Simulation summary

* a single Sn adatom on Si(100)-(2×1), with one H on each dimer atom: r²SCAN+rVV10 shortest interatomic distance to H at the top of the lowest hopping barrier 2.06 angstrom, perpendicular height at the transition state for the most favourable hop, referenced to the clean surface's highest atom 1.09 angstrom, net Bader charge at the saddle point of the lowest-energy hopping path 0.26 e, magnitude of the Hirshfeld atomic spin population N↑ − N↓ of the adatom at the easiest hop's saddle point 1.10 μB